Computed values

Task: estimate the DD-r2SCAN result for a silicon dopant on a hafnium site neighboring a strontium dopant on a hafnium site in ferroelectric orthorhombic HfO₂ (most stable geometry for each charge state) (remark: not checked against measurements).
Answer: relaxation volume for q = -2, EF at the VBM 10.5 Å3, relaxation volume for q = -2, EF at the CBM 6.9 Å3, change in formation energy per unit tensile biaxial strain in the (001) plane for charge state -2 with the Fermi level at the valence band maximum -202 meV/% and strain derivative of the defect formation energy under uniaxial tension along [100], charge state -2, Fermi level at the VBM -26 meV/%

Task: estimate the HSE06 result for a vanadium dopant on a gallium site in monoclinic Ga₂O₃ (most stable geometry for each charge state) (remark: not checked against measurements).
Answer: relaxation volume in charge state 0 1.5 Å3

Task: estimate the HSE06 result for a sulfur dopant on a carbon site neighboring a scandium dopant on a silicon site in 4H-SiC (P6₃mc) (most stable geometry for each charge state) (remark: not checked against measurements).
Answer: relaxation volume for q = +1, EF at the VBM 17.9 Å3, relaxation volume for q = +1, EF at the CBM 18.2 Å3, change in formation energy per unit tensile biaxial strain in the (001) plane for charge state +1 with the Fermi level at the valence band maximum -656 meV/% and strain derivative of the defect formation energy under uniaxial tension along [100], charge state +1, Fermi level at the VBM -260 meV/%

Task: estimate the DD-r2SCAN result for As on Ga's site next to Cu on Ga's site in zinc-blende GaAs (F-43m) (in its lowest form at each charge).
Answer: relaxation volume in charge state 0 -1.7 Å3, strain derivative of the formation energy in charge state 0 under tensile biaxial strain in the (001) plane 9 meV/%, dE_f/dε for uniaxial stress ∥ [110] (ε > 0 in tension, q = 0, min. over orientations) 4 meV/% and strain derivative of the defect formation energy for uniaxial stress along [110] (tensile strain positive), charge state 0, maximum over defect orientations 4 meV/%

Task: estimate the r2SCAN result for Pt on Si's site next to interstitial O in diamond cubic Si (Fd-3m) (in its lowest form at each charge).
Answer: relaxation volume for q = +1, EF at the VBM 10.9 Å3, relaxation volume for q = +1, EF at the CBM 8.1 Å3, lower bound over defect orientations of the formation energy change per unit tensile biaxial strain in the (001) plane, charge +1, Fermi level at VBM -114 meV/%, maximum dE_f/dε over defect orientations for biaxial tensile strain in the (001) plane, q = +1, EF at the VBM -21 meV/%, lowest slope of formation energy vs. tensile strain among defect orientations, uniaxial stress along [110], charge +1, Fermi level at the valence band maximum -117 meV/% and formation energy change per unit tensile strain under [110] uniaxial stress, highest value over orientations, q = +1, EF at the valence band maximum 44 meV/%

Q: What does DD-r2SCAN give for In on Sn's site next to N on O's site in rutile SnO2 (P42/mnm) (in its lowest form at each charge) (remark: the pair may not be bound; not checked against measurements)?
A: The relaxation volume for q = -1, EF at the VBM is 7.7 Å3 and the relaxation volume for q = -1, EF at the CBM is -0.9 Å3.

Task: estimate the DD-r2SCAN result for a magnesium dopant on a boron site in zinc blende BN (most stable geometry for each charge state) (remark: not checked against measurements).
Answer: relaxation volume in charge state 0 9.9 Å3, strain derivative of the formation energy in charge state 0 under tensile biaxial strain in the (001) plane -398 meV/%, dE_f/dε for uniaxial stress ∥ [110] (ε > 0 in tension, q = 0, min. over orientations) -218 meV/% and strain derivative of the defect formation energy for uniaxial stress along [110] (tensile strain positive), charge state 0, maximum over defect orientations -184 meV/%

Q: What does HSEsol give for a gallium dopant on an indium site in c-In₂O₃ (most stable geometry for each charge state) (remark: not checked against measurements)?
A: The relaxation volume in charge state 0 is -8.1 Å3, the strain derivative of the formation energy in charge state 0 under tensile biaxial strain in the (001) plane is 92 meV/%, the dE_f/dε for uniaxial stress ∥ [110] (ε > 0 in tension, q = 0, min. over orientations) is 23 meV/% and the strain derivative of the defect formation energy for uniaxial stress along [110] (tensile strain positive), charge state 0, maximum over defect orientations is 40 meV/%.